{"compound": "Ba6As3Br2Cl", "space_group": "P-3m1", "method": "r2SCAN+rVV10", "V_zz at the Br nucleus [×10²¹ V/m²]": -2.42, "asymmetry parameter of the electric field gradient at Br": 0.00, "size of the Br NMR quadrupolar coupling C_Q [MHz]": 18.1, "highest ν_NQR(Br) [MHz]": 9.03, "V_zz at the Cl nucleus [×10²¹ V/m²]": -1.84, "asymmetry parameter of the electric field gradient at Cl": 0.00}